First-principles data

amorphous SiO<sub>2</sub> surface bearing 4.1 OH groups per nm², RuO4 adsorbed on a full inhibitor layer of 1,2,4-triazole (bound by triazole + OH* → C2H2N3* + H2O; 3.4 per nm²), 1.45 nm² supercell
functional: transition-state theory on optB88-vdW//r2SCAN+rVV10
remark: not checked against measurements; one patch of a glass that a learned potential made; the slab has a lower form; with estimated vibrations
Arrhenius parameter E<sub>a</sub> of molecular desorption at 250 °C: 0.42 eV
log10 of the molecular desorption rate constant in s⁻¹ at 150 °C: 10.4
log10 of the molecular desorption rate constant in s⁻¹ at 250 °C: 11.4
log10 of the molecular desorption rate constant in s⁻¹ at 350 °C: 12.0